DFT results

formula, system, functional, remark, "lowest segregation energy, referenced to a substitutional site in bulk Ru (negative values favour segregation) [eV]"
Rh at the (10-12)[1-210] symmetric tilt grain boundary in hcp Ru, one solute atom per 0.69 nm², RPBE, the same calculation in r2SCAN missed its lab check, -0.09